Simulation summary

crystal & symmetry & case & theory & E$_{vac}$ − E$_{VBM}$ [eV] \\
\hline
paratellurite (tellurium(IV) oxide) & - & (001) slab, film 7.4 angstroms in thickness & DFT-PBE & 5.73 \\
SiGe & P6$_3$mc & (10$\bar{1}$0) slab, H-capped slab of thickness 10.2 Å & HSE06@PBE & 4.74 \\